Simulation summary

We ran HSEsol on the Au_Si defect in low quartz (O₂Si) (global-minimum configuration found for each charge state) (remark: depends on the cell's size; not checked against measurements) and found that its pressure coefficient of the transition level's height above the valence band (+1/0) is 73 meV/GPa and its pressure coefficient of the transition level's depth below the conduction band (+1/0) is 31 meV/GPa.